We ran r2SCAN meta-GGA on Co2PtPdSi2 (P-4m2) (+4.5% uniaxial strain along [001], other dimensions held) and found that its calculated band gap is 0.00 eV. When VFe2Al (Fm-3m) (-3% uniaxial strain along [001]) is calculated with r2SCAN meta-GGA, the lowest optical phonon at the zone centre (negative if imaginary) is 253.7 cm⁻¹. When Ge5SSeTe3 (Cm, no. 8) (+3% [010] uniaxial strain, lateral dimensions fixed) is calculated with DFT-LDA (remark: doubtful: the gap is so narrow that the bands may be inverted), the hole mass (harmonic mean over directions) is 0.136 m_e. We ran SevenNet-l3i5 (machine-learned potential) on AlRuBi2O6 (P4/mmm, no. 123) and found that its volume is 11.8 Å³/atom.